DFT results

Task: estimate the r2SCAN+rVV10 result for SiH2(NEt2)2 adsorbed on bare Ta(110) (molecular adsorption, coverage 0.81 nm⁻²) (remark: at best metastable, as a reacted form is lower in r2SCAN+rVV10).
Answer: shortest Si-Ta bond length between adsorbate and surface 2.57 Å, shortest N-Ta bond length between adsorbate and surface 2.46 Å, shortest H-Ta bond length between adsorbate and surface 1.90 Å, largest Δr(Si–H) upon adsorption 0.153 Å, largest Δr(Si–N) upon adsorption 0.131 Å and largest Δr(C–N) upon adsorption 0.039 Å